First-principles data

Mn4Ir2Rh4Pt2AlGa3 [Fmm2] | WC | density of states within about 0.4 eV of the Fermi level 0.396 states/eV per atom | spin polarisation near the Fermi level 34.78 % | largest spin moment on one atom 3.571 μB